First-principles data

Au$_{2}$In$_{2}$SnSb (R3m, #160) / HSE06 / lowest optical phonon frequency at Γ (imaginary shown as negative) 33.23 1/cm